Simulation summary

1. NbV2S in Cmcm: r2SCAN density ρ 6.89 g/cm3, energy above the lowest-energy combination of other phases 50 meV/atom, cohesive energy per atom 5.32 eV/atom, density of states at the Fermi level 0.88 per eV per atom
2. breyite (CaO₃Si): r²SCAN+rVV10 density ρ 3.12 g/cm3, energy above the lowest-energy combination of other phases 8 meV/atom, cohesive energy per atom 6.43 eV/atom [measured: density 2.905 g/cm³ (wollastonite, triclinic)]